First-principles data

formula	symmetry	system	method	result
trigonal Al₃PAsSb	P3m1	Ge replacing Sb, ε_biaxial = +2.4%, strain plane (0001) in the ordered-cell basis, doping level 1/4	DFT-PBEsol	unit-cell parameter a 4.175 angstrom; unit-cell edge length c 9.868 angstrom; mean dopant–neighbour distance over the 4 closest atoms 2.479 angstrom; per-atom volume change ΔV/V0 -0.296 %
L10 CoNi	-	(110) slab, film 6.9 angstroms in thickness	WC	magnetization M 1.22 Bohr magnetons per atom
vacancy-ordered double perovskite K2TiCl6	Fm-3m	-	hybrid DFT (HSE06)	theoretical maximum gap around the Fermi energy 3.430 eV; theoretical HOMO-LUMO energy gap ΔEHL 3.430 eV
monoclinic La₂Ir₂Ga₃	C2/m	-	PET-OMAD-S (machine-learned potential)	elastic Debye temperature θD 217.2 K